Computed values

| compound | symmetry | case | functional | result |
|---|---|---|---|---|
| europium hydride chloride (EuHCl) | P4/nmm, no. 129 | uniaxially strained by +0.5% along [110] | PBEsol+U | net moment 2.33 μB/atom |
| MgAg₂SnTe₄ (magnesium silver tin telluride) | Fmm2, no. 42 | - | r²SCAN | energy relative to the I-4 order 8.136 meV/atom |
| LiAc2OsSe6 | Fm-3m | - | SevenNet-0 (machine-learned potential) | lowest optical phonon at the zone centre (negative if imaginary) -101.1 cm⁻¹ |
| SrInAs (strontium indium arsenide) | P6̄m2, no. 187 | - | LDA | energy of formation -0.62 eV/atom |